{"formula": "Sb2SSeI2", "case": "freestanding sheet", "xc": "r2SCAN+D3(BJ)", "ionization energy [eV]": 6.3}
{"formula": "SrBiS2F", "case": "sheet", "xc": "HSE06@PBE", "ionization energy [eV]": 5.3}
{"formula": "ordered GaSe0.5S0.5", "case": "freestanding sheet, biaxial in-plane strain ε = +1.5%", "xc": "DFT (PBEsol)", "remark": "doubtful", "ionization energy [eV]": 5.9}
{"formula": "mercuric iodide", "case": "freestanding sheet", "xc": "DFT (r2SCAN)", "ionization energy [eV]": 6.5}
{"formula": "BiSb3S6", "case": "freestanding sheet, in-plane uniaxial ε = +1%, ⊥ shortest lattice translation", "xc": "PBE0@PBE", "remark": "doubtful", "ionization energy [eV]": 6.3}
{"formula": "PbSnO2", "case": "sheet, +2% biaxial strain in its plane", "xc": "LAK", "remark": "doubtful", "ionization energy [eV]": 5.8}
{"formula": "Zr3Cl4F2", "case": "sheet", "xc": "DFT (r2SCAN)", "ionization energy [eV]": 4.2}
{"formula": "SnSSe", "case": "sheet", "xc": "DFT (r2SCAN)", "remark": "doubtful", "ionization energy [eV]": 6.3}
{"formula": "hafnium diselenide", "case": "freestanding sheet, biaxial in-plane strain ε = +2%", "xc": "DFT (PBE)", "ionization energy [eV]": 5.7}
{"formula": "ordered W0.5Mo0.5Se2", "case": "freestanding sheet, biaxial in-plane strain ε = +3%", "xc": "rSCAN", "ionization energy [eV]": 5.6}
{"formula": "Mg2SnBr6", "case": "freestanding sheet", "xc": "PW91", "ionization energy [eV]": 6.5}
{"formula": "indium monotelluride", "case": "freestanding sheet, in-plane uniaxial ε = +1%, ⊥ shortest lattice translation", "xc": "AM05", "ionization energy [eV]": 5.3}
{"formula": "zirconium diselenide", "case": "freestanding sheet, uniaxial Δa/a_0 = -2.4%, with a the shortest lattice vector", "xc": "DFT (PBE)", "ionization energy [eV]": 5.4}
{"formula": "indium(I) iodide", "case": "freestanding sheet", "xc": "DFT (PBE)", "ionization energy [eV]": 4.9}
{"formula": "ordered HfS1.5Se0.5", "case": "freestanding sheet, in-plane uniaxial ε = +1.5%, ⊥ shortest lattice translation", "xc": "RPBE", "ionization energy [eV]": 6.0}
{"formula": "HfSnS2Se2", "case": "freestanding sheet, in-plane uniaxial ε = +1%, ⊥ shortest lattice translation", "xc": "DFT (r2SCAN)", "remark": "doubtful", "ionization energy [eV]": 6.3}
{"formula": "Ga2TeSe", "case": "sheet, +1% uniaxial strain along a shortest lattice vector", "xc": "DFT (r2SCAN)", "remark": "doubtful", "ionization energy [eV]": 5.9}
{"formula": "platinum dioxide", "case": "freestanding sheet", "xc": "DFT (PBE)", "ionization energy [eV]": 7.2}
{"formula": "ordered InTe0.25Se0.25S0.5", "case": "freestanding sheet", "xc": "r2SCAN+D4", "remark": "doubtful", "ionization energy [eV]": 5.9}
{"formula": "WSe2", "case": "sheet", "xc": "DFT (LDA)", "ionization energy [eV]": 5.4}
{"formula": "HgSbSe2S", "case": "freestanding sheet", "xc": "DFT (PBEsol)", "ionization energy [eV]": 5.8}
{"formula": "BiSbSeTe2", "case": "sheet", "xc": "DFT (r2SCAN)", "remark": "doubtful", "ionization energy [eV]": 5.4}
{"formula": "ordered W0.5Mo0.5Te2", "case": "freestanding sheet", "xc": "DFT (PBEsol)", "ionization energy [eV]": 4.9}
{"formula": "aluminum monosulfide", "case": "freestanding sheet, in the AlSe lattice", "xc": "LAK", "ionization energy [eV]": 5.6}
{"formula": "ordered Sn3Mg0.5Zn0.5O4", "case": "freestanding sheet, biaxial in-plane strain ε = +2%", "xc": "hybrid DFT (HSE06)", "remark": "doubtful", "ionization energy [eV]": 5.4}
{"formula": "SnS2", "case": "sheet", "xc": "DFT (PBEsol)", "ionization energy [eV]": 6.8}
{"formula": "gallium telluride", "case": "freestanding sheet, in the GaSe lattice", "xc": "PBEsol+D3", "ionization energy [eV]": 4.2}
{"formula": "CdSc2Se4", "case": "freestanding sheet", "xc": "DFT (PBEsol)", "ionization energy [eV]": 5.4}
{"formula": "InSbSeTe2", "case": "freestanding sheet", "xc": "WC", "remark": "doubtful", "ionization energy [eV]": 5.3}
{"formula": "HfTiS6", "case": "sheet, +1% biaxial strain in its plane", "xc": "hybrid DFT (HSE06)", "remark": "doubtful", "ionization energy [eV]": 6.4}
{"formula": "molybdenum ditelluride", "case": "freestanding sheet, in-plane uniaxial ε = -1.6%, ⊥ shortest lattice translation", "xc": "DFT (LDA)", "ionization energy [eV]": 5.1}
{"formula": "Hf2ZrS3Se3", "case": "freestanding sheet", "xc": "SCAN", "ionization energy [eV]": 6.1}